First-principles data

* Ba3SrZr4O12 (barium strontium zirconium oxide) (P42/nmc): DFT-r2SCAN enthalpy of formation -3.6 eV atom⁻¹
* AgInAl4Te8 (C2): r²SCAN+rVV10 enthalpy of formation -0.5 eV atom⁻¹
* MgZr3Tc8 intermetallic (P3m1): DFT-r2SCAN enthalpy of formation -0.3 eV atom⁻¹
* TaReN2 (tantalum rhenium nitride) (P-6m2): DFT-PBEsol enthalpy of formation -0.3 eV atom⁻¹
* Sb2Te3 (Pnma): r²SCAN+rVV10 enthalpy of formation -0.1 eV atom⁻¹ [measured: Sb2Te3 (rhombohedral, R-3m): formation enthalpy = -56.5 kJ/mol (298 K)]
* CaIn2N2 (calcium indium nitride) (R-3m): DFT-r2SCAN enthalpy of formation -0.6 eV atom⁻¹
* ScSiSe (P4/nmm): DFT-r2SCAN enthalpy of formation -1.1 eV atom⁻¹
* Y2CoIrH12 (yttrium cobalt iridium hydride) (R-3m): DFT-r2SCAN enthalpy of formation -0.5 eV atom⁻¹
* La6Mg23Si (Fm-3m): DFT-r2SCAN enthalpy of formation -0.2 eV atom⁻¹
* CsHgCl3 (cesium mercury chloride) (Pnma): DFT-r2SCAN enthalpy of formation -1.4 eV atom⁻¹
* NiHg intermetallic (Pm-3m): DFT-r2SCAN enthalpy of formation 0.2 eV atom⁻¹
* Be2BAsSeS (P3m1): DFT-r2SCAN enthalpy of formation -0.7 eV atom⁻¹
* LaPtP (P213): DFT-r2SCAN enthalpy of formation -1.5 eV atom⁻¹
* chalcopyrite zinc germanium nitride: DFT-r2SCAN enthalpy of formation -0.3 eV atom⁻¹
* CsLu(O2)2 (I41/a): r²SCANh enthalpy of formation -1.9 eV atom⁻¹
* CuV2O6 (Pbcn): DFT-PBEsol enthalpy of formation -1.9 eV atom⁻¹